When an unsupported (101) nanosheet comprising 6 cationic layers of t-HfO$_{2}$ (P42/nmc) (indexed on a 3.6 × 3.6 × 5.2 Å cell, bare, doped with 2 Al for Hf and 1 O vacancy per 45 Å² cell, dopants in the middle layers) is calculated with PBEsol on r²SCAN+rVV10 geometries (remark: not checked against measurements; the doped film is only metastable), the solution energy (taking up corundum and giving off monoclinic HfO2) is 1.045 eV per Al and the magnitude of the change on doping in the vacuum-level step is 0.10 eV.
When an unsupported (101) nanosheet comprising 6 cationic layers of t-ZrO$_{2}$ (P42/nmc) (indexed on a 3.6 × 3.6 × 5.2 Å cell, bare, doped with 1 Al for Zr and 1 interstitial H per 45 Å² cell, dopants in the outermost cation layer) is calculated with PBEsol on r²SCAN+rVV10 geometries (remark: not checked against measurements), the solution energy (taking up corundum and H2O and giving off monoclinic ZrO2) is -0.266 eV per Al and the change on doping in the vacuum-level step (face near the dopants minus far face) is -0.46 eV.